Simulation summary

Within PBEsol, ZrMnGe in P-62m (120° spin structure) is found to have a theoretical band gap of 0.00 eV. Within HSE06, UBC in Cmcm (+0.8% biaxial strain in the (001) plane) is found to have a theoretical band gap of 0.00 eV.